Calculations on the reaction [C4H9O3P]H* + MoF6 → [C4H9O3P]MoF5* + HF at a full inhibitor layer of butylphosphonic acid (bound by BuPO3H2 + OH* → PC4H10O3* + H2O; 3.4 per nm²), less one molecule per cell, on amorphous SiO2 with 4.1 OH/nm² (1.45 nm² supercell) with rev-vdW-DF2//r2SCAN+rVV10 (remark: not checked against measurements; a higher saddle may lie on the way; from a constrained structure, not a true saddle; one patch of a glass that a learned potential made; the products lie above the transition state; the slab has a lower form; the top may be a constrained point on the way into the layer) yield a transition-state energy (relative to the separated reactants) of 0.05 eV.

Calculations on the reaction O-H* + Hf(MeCp)2Me2 → O-Hf(MeCp)2Me* + CH4 (Hf(MeCp)2Me2 = dimethylbis(methylcyclopentadienyl)hafnium) at a full inhibitor layer of butanethiol (bound by BuSH + OH* → C4H9S* + H2O; 3.3 per nm²), less one molecule per cell, on amorphous HfO2 with 6.7 OH/nm² (1.19 nm² supercell) with ωB97M-V//r2SCAN+rVV10 (remark: not checked against measurements; one patch of a glass that a learned potential made) yield a transition-state energy (relative to the separated reactants) of -0.56 eV, an activation barrier (from the adsorbed state) of 0.46 eV, a shift of the transition-state energy by the inhibitor (inhibited less uninhibited surface, each at its best site) of -0.12 eV, a reaction energy (from the separated reactants to the adsorbed products) of -2.88 eV and a reaction energy (from the separated reactants to the separated products) of -2.75 eV.

With HSE06-D3(BJ)//r2SCAN+rVV10, we obtain for the reaction O-H* + MoOF4 → O-MoOF3* + HF at a full inhibitor layer of acetic acid (bound by AcOH + OH* → C2H3O2* + H2O; 5.4 per nm²), less one molecule per cell, on amorphous Al2O3 with 7.2 OH/nm² (1.11 nm² supercell) (remark: not checked against measurements; one patch of a glass that a learned potential made; the reference layer relaxed to a lower form; the slab has a lower form) a transition-state energy (relative to the separated reactants) of 0.69 eV, an activation barrier (from the adsorbed state) of 1.73 eV, a shift of the transition-state energy by the inhibitor (inhibited less uninhibited surface, each at its best site) of 2.02 eV, a reaction energy (from the separated reactants to the adsorbed products) of 0.20 eV and a reaction energy (from the separated reactants to the separated products) of -0.33 eV.

With r2SCAN+rVV10, we obtain for the reaction MoCl5 → MoCl4* + Cl* at a full inhibitor layer of acetic acid (bound by AcOH → C2H3O2* + ½ H2; 7.6 per nm²), less one molecule per cell, on clean (0001) facet of Ru (1.57 nm² supercell) (remark: not checked against measurements; from a constrained structure, not a true saddle; the inhibitors move aside, over an unknown barrier; the top may be a constrained point on the way into the layer) a transition-state energy (relative to the separated reactants) of -1.41 eV and a shift of the transition-state energy by the inhibitor (inhibited less uninhibited surface, each at its best site) of 4.41 eV.

With rev-vdW-DF2//r2SCAN+rVV10, we obtain for the reaction Mo(PhEt)2 → C16H19Mo* + H* (by C-H scission; Mo(PhEt)2 = bis(ethylbenzene)molybdenum) at a full inhibitor layer of acetic acid (bound by AcOH → C2H3O* + O* + ½ H2; 3.9 per nm²), less one molecule per cell, on clean (110) facet of Mo (1.54 nm² supercell) (remark: not checked against measurements; an unconfirmed saddle; the inhibitors move aside, over an unknown barrier) a transition-state energy (relative to the separated reactants) of -0.98 eV and a shift of the transition-state energy by the inhibitor (inhibited less uninhibited surface, each at its best site) of 2.11 eV.

With optB88-vdW//r2SCAN+rVV10, we obtain for the reaction Mo(CO)6 → Mo(CO)5* + CO at a full inhibitor layer of HCOOH (bound by HCOOH + NH2* → CHO2* + NH3; 4.3 per nm²), less one molecule per cell, on a-Si3N4 with an areal density of 4.3 per nm² for NH2 and 4.3 per nm² for NH (1.16 nm² supercell) (remark: not checked against measurements; its edge-sharing tetrahedra may be unusually reactive; one patch of a glass that a learned potential made; the slab has a lower form) a transition-state energy (relative to the separated reactants) of 0.53 eV, an activation barrier (from the adsorbed state) of 1.30 eV, a shift of the transition-state energy by the inhibitor (inhibited less uninhibited surface, each at its best site) of 0.10 eV, a reaction energy (from the separated reactants to the adsorbed products) of -0.16 eV and a reaction energy (from the separated reactants to the separated products) of 0.16 eV.

With r2SCAN+rVV10, we obtain for the reaction [I]* + HfCp(NMe2)3 → NMe2* + [I]Hf(C5H5)(NMe2)2 (HfCp(NMe2)3 = (cyclopentadienyl)tris(dimethylamido)hafnium) at a full inhibitor layer of iodoethane (bound by EtI → C2H5* + I*; 2.7 per nm²) on clean (111) facet of Cu (1.48 nm² supercell) (remark: not checked against measurements; from a constrained structure, not a true saddle) a transition-state energy (relative to the separated reactants) of 1.13 eV and an activation barrier (from the adsorbed state) of 1.95 eV.

With r2SCAN+rVV10, we obtain for the reaction Hf(NMe2)4 → C8H23HfN4* + H* (by C-H scission; Hf(NMe2)4 = tetrakis(dimethylamido)hafnium) at a full inhibitor layer of butanoic acid (bound by nPrCOOH → C4H7O* + O* + ½ H2; 4.0 per nm²) on clean (110) facet of W (1.48 nm² supercell) (remark: not checked against measurements; an unconfirmed saddle) a transition-state energy (relative to the separated reactants) of -0.11 eV, an activation barrier (from the adsorbed state) of 0.87 eV and a shift of the transition-state energy by the inhibitor (inhibited less uninhibited surface, each at its best site) of 3.51 eV.